Simulation summary

| Formula | Case | Functional | Remark | Result |
|---|---|---|---|---|
| Ga+P co-substituted Hf0.5Zr0.5O2 with the tetragonal P42/nmc structure (cation-site fractions: 3.12% Ga, 3.12% P) | stress-free, Hf15Zr15GaPO64 SQS supercell, one configuration | PBEsol | not checked against measurements | shortest axis of the pseudocubic unit cell 5.052 Å; middle pseudocubic lattice parameter 5.060 Å; longest cell edge in the pseudocubic setting 5.174 Å |
| carbon substituting for oxygen together with added hydrogen near the amorphous SiO2/amorphous InGaZnO4 interface | 1.7 Å into the a-InGaZnO4 from interface 1 | HISS | one site in one model; not checked against measurements | dissociation energy for release of a free H atom, defect charge q = -1 in both initial and final states 4.20 eV; binding energy of H relative to a free H atom (positive if bound), Fermi level at the CBM of amorphous InGaZnO4 4.20 eV |
| amorphous Ga-Zn-O with Ga:Zn = 5:1 | Ga atom (bonded to 6 O; 2.85 Å from the defect) at interstitial H (charge -1; as a hydroxyl; nearest metals Ga at 2.4 Å, Ga at 2.5 Å, Ga at 2.8 Å, Ga at 3.0 Å and Ga at 3.2 Å) | r²SCAN | such values missed their lab check; a learned potential made the glass; metals trap two of the electrons; includes a lasting rearrangement of the glass | ⁷¹Ga quadrupolar coupling constant C_Q -14.0 MHz; quadrupolar asymmetry parameter ηQ 0.41 |
| low-cristobalite SiO2(101) (NH2 coverage: 4.9 nm⁻²) | gain peak (mostly the antisymmetric N-H stretch of NH2 bonded to Si) in the infrared difference spectrum (after less before, reacting groups only, field normal to the surface, 20 cm-1 line width) of the step N-H* + HfCl4 → N-HfCl3* + HCl, slab model with a cell area of 1.6 nm² | r2SCAN+rVV10 | such values missed their lab check in r2SCAN+rVV10; one of several forms of this termination; the product may have lower forms | harmonic wavenumber 3556 cm-1 |
| amorphous InGaZnO4 | reaction In-O + H2 → In-H + H-O of one molecule with one In-O bond, at one 2.18 Å bond picked as typical, with the attacked In bonded to 5 O, and the leaving O to 1 Ga, 1 Zn and 1 In at angles of 114° and 126° to the bond | r2SCAN on r2SCAN+rVV10 geometries | not checked against measurements; a learned potential made the glass; the search is unsure in glasses with a metal | pre-reaction complex (PRC) formation energy from the free gas molecule and the empty glass host 1.27 eV |
| dissociation of adsorbed AlH(CH3)2 into adsorbed AlH(CH3) and CH3 on Al-terminated Al3Ti(110) with 8.6 preadsorbed Br atoms per nm² | periodic surface cell of 1.4 square nanometres | rev-vdW-DF2 | this method missed its lab check on clean surfaces' barriers; the layer has a lower arrangement that the search missed; the barrier may be far too high, as the path may not begin at the reactant's lowest pose; the surface itself rearranges; counts from the reactant's rearranged layer; may include a further rebuilding of the surface; only an estimate, as no saddle converged; it binds differently on the clean surface; the clean surface's value is doubtful | transition-state energy relative to that on the clean surface, both referenced to the gas phase 1.99 eV |
| regular Sn-Al bond with added F near the interface of amorphous Al2O3 on SnO(001) | SnO side of interface 1, d = 0.7 Å | HSE06+D3(BJ) | one site in one model; the passivant doesn't stay bonded at the defect | total spin moment in charge state -1 0.00 μ_B; distance from the F atom to its nearest bonded neighbor, Al, in the -1 charge state 1.772 Å; IAO-based partial atomic charge on F at total charge -1 -0.61 e |
| 4H-SiC | N atom occupying a C lattice site next to a Ti atom occupying a Si lattice site (NC–TiSi), 4H polytype, charge 0, spin 1/2, on the hexagonal site of C and the quasi-cubic site of Si, about Cs symmetry, nucleus: Ti with 3 C at 2.01 to 2.13 Å and 1 N at 2.11 Å, part of the defect and with the most spin | HSE06 | transition-metal guests' couplings missed their lab check; much of the isotropic part may be the PAW potential's error; the orbital term is left out, and may be large | ⁴⁷Ti hyperfine matrix eigenvalue with the smallest absolute value 9.81 MHz; intermediate-magnitude principal value of the ⁴⁷Ti hyperfine tensor 32.1 MHz; ⁴⁷Ti hyperfine matrix eigenvalue with the largest absolute value 59.9 MHz; core-polarization contribution to the ⁴⁷Ti isotropic hyperfine coupling 51.2 MHz |